{"formula": "TaAs", "sg": "P-6m2", "xc": "r2SCAN", "bulk modulus K [GPa]": 185}